DFT results

r2SCAN run on interstitial H in a-InGaZnO4 at a reduced density of 5.24 g/cm³, charge -1 (hydroxyl), O–Zn bond length 1.98 Å, O–In 2.15 and 2.31 Å, H to next O 2.37 Å (remark: a learned potential made the glass; this method's wavenumbers just missed their lab check) finished: harmonic O-H stretch wavenumber = 3726 cm-1, O-H bond length = 0.967 Å, Bader charge of H = 0.60 e
r2SCAN run on interstitial H in amorphous In-Ga-Zn oxide (In:Ga:Zn = 5:1:3), charge +1, as a hydroxyl whose O is bonded to Ga at 1.87 Å, In at 2.18 Å, with the next O 1.67 Å from H (remark: a learned potential made the glass; this method's wavenumbers just missed their lab check) finished: harmonic O-H stretch wavenumber = 3236 cm-1, O-H bond length = 0.990 Å, Bader charge of H = 0.63 e
r2SCAN run on H_i in a-In-Ga-Zn-O (In:Ga:Zn = 1:4:1), -1 charge state, OH with O bonded to Ga×2 (1.86/1.96 Å), d(H···O) = 1.72 Å to the next O (remark: a learned potential made the glass; this method's wavenumbers just missed their lab check) finished: harmonic O-H stretch wavenumber = 3213 cm-1, O-H bond length = 0.989 Å, Bader charge of H = 0.62 e
r2SCAN run on H_i in a-In-Ga-Zn-O (In:Ga:Zn = 1:3:2), hydroxyl O bridging two Zn at 2.01 and 2.23 Å and one In at 2.21 Å, 2.17 Å between H and the next-closest O, defect in the +1 state (remark: a learned potential made the glass; this method's wavenumbers just missed their lab check) finished: harmonic O-H stretch wavenumber = 3660 cm-1, O-H bond length = 0.971 Å, Bader charge of H = 0.58 e
r2SCAN run on H_i in a-In-Ga-Zn-O (In:Ga:Zn = 1:1:4), charge -1 (hydroxyl), O–Zn bond length 2.06 Å, O–In 2.27 and 2.34 Å, H to next O 2.62 Å (remark: a learned potential made the glass; this method's wavenumbers just missed their lab check) finished: harmonic O-H stretch wavenumber = 3690 cm-1, O-H bond length = 0.968 Å, Bader charge of H = 0.55 e
r2SCAN run on interstitial H in amorphous In2O3, charge -1, as a hydroxyl whose O is bonded to In at 2.16 Å, In at 2.28 Å, In at 2.40 Å, with the next O 1.49 Å from H (remark: a learned potential made the glass; this method's wavenumbers just missed their lab check) finished: harmonic O-H stretch wavenumber = 2532 cm-1, O-H bond length = 1.028 Å, Bader charge of H = 0.61 e
r2SCAN run on hydrogen interstitial (H_i) in amorphous In-Ga oxide with In:Ga = 1:1, charge state q = +1, hydroxyl with r(O–Ga) = 2.03, 2.10 Å, r(O–In) = 2.31 Å and r(H···O) = 2.14 Å to the next O (remark: a learned potential made the glass; this method's wavenumbers just missed their lab check) finished: harmonic O-H stretch wavenumber = 3605 cm-1, O-H bond length = 0.971 Å, Bader charge of H = 0.58 e
r2SCAN run on H_i in a-In-Ga-Zn-O (In:Ga:Zn = 2:1:1), q = +1, O–H group with O–In = 2.08, 2.29, 2.51 Å and H···O = 1.8 Å to the next O (remark: a learned potential made the glass; this method's wavenumbers just missed their lab check) finished: harmonic O-H stretch wavenumber = 3370 cm-1, O-H bond length = 0.982 Å, Bader charge of H = 0.60 e
r2SCAN run on interstitial H in amorphous In-W oxide (In:W = 5:1), charge +1, as a hydroxyl whose O is bonded to In at 2.13 Å, In at 2.23 Å, W at 2.33 Å, with the next O 2.03 Å from H (remark: a learned potential made the glass; this method's wavenumbers just missed their lab check) finished: harmonic O-H stretch wavenumber = 3588 cm-1, O-H bond length = 0.975 Å, Bader charge of H = 0.62 e
r2SCAN run on H_i in a-In-Ga-Zn-O (In:Ga:Zn = 2:2:1), -1 charge state, OH with O bonded to In×2 (2.08/2.13 Å), d(H···O) = 1.67 Å to the next O (remark: a learned potential made the glass; this method's wavenumbers just missed their lab check) finished: harmonic O-H stretch wavenumber = 3142 cm-1, O-H bond length = 0.991 Å, Bader charge of H = 0.60 e
r2SCAN run on interstitial H in amorphous Ga-Zn oxide (Ga:Zn = 2:1), charge -1, as a hydroxyl whose O is bonded to Ga at 1.85 Å, Ga at 1.90 Å, with the next O 1.71 Å from H (remark: a learned potential made the glass; this method's wavenumbers just missed their lab check) finished: harmonic O-H stretch wavenumber = 3090 cm-1, O-H bond length = 0.997 Å, Bader charge of H = 0.64 e
r2SCAN run on interstitial H in amorphous In-W oxide (In:W = 14:1), charge +1, as a hydroxyl whose O is bonded to In at 2.11 Å, In at 2.20 Å, In at 2.25 Å, with the next O 1.64 Å from H (remark: a learned potential made the glass; this method's wavenumbers just missed their lab check) finished: harmonic O-H stretch wavenumber = 2936 cm-1, O-H bond length = 1.007 Å, Bader charge of H = 0.62 e
r2SCAN run on interstitial H in amorphous In-Ga-Zn oxide (In:Ga:Zn = 1:3:6), charge +1, as a hydroxyl whose O is bonded to Zn at 2.03 Å, Zn at 2.11 Å, In at 2.28 Å, with the next O 1.73 Å from H (remark: a learned potential made the glass; this method's wavenumbers just missed their lab check) finished: harmonic O-H stretch wavenumber = 3026 cm-1, O-H bond length = 1.002 Å, Bader charge of H = 0.62 e
r2SCAN run on hydrogen interstitial (H_i) in amorphous In-Zn oxide with In:Zn = 1:3, q = +1, O–H group with O–Zn = 1.96, 2.03, 2.12 Å and H···O = 1.64 Å to the next O (remark: a learned potential made the glass; this method's wavenumbers just missed their lab check) finished: harmonic O-H stretch wavenumber = 2834 cm-1, O-H bond length = 1.011 Å, Bader charge of H = 0.63 e
r2SCAN run on hydrogen interstitial (H_i) in amorphous In-Zn oxide with In:Zn = 1:2, H in a hydroxyl, charge state q = -1, hydroxyl O attached to Zn at 2.01 Å and to In at 2.16 Å, next O 2.0 Å from this H (remark: a learned potential made the glass; this method's wavenumbers just missed their lab check) finished: harmonic O-H stretch wavenumber = 3584 cm-1, O-H bond length = 0.971 Å, Bader charge of H = 0.57 e
r2SCAN run on hydrogen interstitial (H_i) in amorphous In-Ga oxide with In:Ga = 1:5, charge state q = -1, hydroxyl with r(O–Ga) = 1.98, 2.24 Å, r(O–In) = 2.27 Å and r(H···O) = 2.01 Å to the next O (remark: a learned potential made the glass; this method's wavenumbers just missed their lab check) finished: harmonic O-H stretch wavenumber = 3542 cm-1, O-H bond length = 0.973 Å, Bader charge of H = 0.57 e
r2SCAN run on H_i in a-In-Ga-Zn-O (In:Ga:Zn = 1:1:2), -1 charge state, OH with O bonded to Zn×2 (1.91/2.05 Å), d(H···O) = 2.62 Å to the next O (remark: a learned potential made the glass; this method's wavenumbers just missed their lab check) finished: harmonic O-H stretch wavenumber = 3741 cm-1, O-H bond length = 0.966 Å, Bader charge of H = 0.58 e
r2SCAN run on H_i in a-In-Ga-Zn-O (In:Ga:Zn = 10:1:1), charge -1 (hydroxyl), O–Zn bond length 2.16 Å, O–In 2.31 and 2.34 Å, H to next O 2.09 Å (remark: a learned potential made the glass; this method's wavenumbers just missed their lab check) finished: harmonic O-H stretch wavenumber = 3488 cm-1, O-H bond length = 0.980 Å, Bader charge of H = 0.58 e
r2SCAN run on interstitial H in amorphous In-Zn oxide (In:Zn = 1:1), charge +1, as a hydroxyl whose O is bonded to Zn at 1.97 Å, Zn at 2.02 Å, In at 2.46 Å, with the next O 1.94 Å from H (remark: a learned potential made the glass; this method's wavenumbers just missed their lab check) finished: harmonic O-H stretch wavenumber = 3490 cm-1, O-H bond length = 0.977 Å, Bader charge of H = 0.60 e
r2SCAN run on interstitial H in amorphous Ga-Zn oxide (Ga:Zn = 1:1), charge -1, as a hydroxyl whose O is bonded to Zn at 1.96 Å, Ga at 2.11 Å, Zn at 2.27 Å, with the next O 2.05 Å from H (remark: a learned potential made the glass; this method's wavenumbers just missed their lab check) finished: harmonic O-H stretch wavenumber = 3588 cm-1, O-H bond length = 0.974 Å, Bader charge of H = 0.60 e
r2SCAN run on interstitial H in amorphous In-Zn oxide (In:Zn = 1:5), charge -1, as a hydroxyl whose O is bonded to Zn at 1.98 Å, Zn at 2.06 Å, In at 2.27 Å, with the next O 2.23 Å from H (remark: a learned potential made the glass; this method's wavenumbers just missed their lab check) finished: harmonic O-H stretch wavenumber = 3604 cm-1, O-H bond length = 0.972 Å, Bader charge of H = 0.56 e
r2SCAN run on interstitial H in amorphous In-Ga oxide (In:Ga = 1:2), charge +1, as a hydroxyl whose O is bonded to Ga at 1.95 Å, Ga at 2.06 Å, In at 2.39 Å, with the next O 2.21 Å from H (remark: a learned potential made the glass; this method's wavenumbers just missed their lab check) finished: harmonic O-H stretch wavenumber = 3638 cm-1, O-H bond length = 0.973 Å, Bader charge of H = 0.60 e
r2SCAN run on hydrogen interstitial (H_i) in amorphous In-Zn oxide with In:Zn = 2:1, +1 charge state, OH with O bonded to In×2 (2.13/2.16 Å), d(H···O) = 1.73 Å to the next O (remark: a learned potential made the glass; this method's wavenumbers just missed their lab check) finished: harmonic O-H stretch wavenumber = 3192 cm-1, O-H bond length = 0.992 Å, Bader charge of H = 0.62 e
r2SCAN run on hydrogen interstitial (H_i) in amorphous Ga-Zn oxide with Ga:Zn = 1:5, q = -1, O–H group with O–Zn = 2.00, 2.10, 2.20 Å and H···O = 1.7 Å to the next O (remark: a learned potential made the glass; this method's wavenumbers just missed their lab check) finished: harmonic O-H stretch wavenumber = 3200 cm-1, O-H bond length = 0.990 Å, Bader charge of H = 0.60 e